Compound; Symmetry; System; Functional; Remark; Surface formation energy [J/m2]
CrLiS2; P63mc, No. 186; (10-13) surface plane; r2SCAN; may be polar; 0.90
Co2FeLi; P4/mmm, No. 123; (113) surface plane; r2SCAN; -; 1.30
Zn2Mn; Fd-3m, No. 227; (100) surface plane; r2SCAN; -; 1.47
WNa6O6; R-3, No. 148; (21-34) surface plane; r2SCAN; -; 0.72